Simulation summary

Compound & Symmetry & Case & Method & Result \\
\hline
NiTi & P31m & +2% uniaxial strain along [0001] & DFT-PBEsol & net magnetic moment μ 0.00 μ_B/atom \\
niobium diphosphide & C2/m, #12 & +1% biaxial strain in the (001) plane & WC & V/N 16.0 A^3/atom \\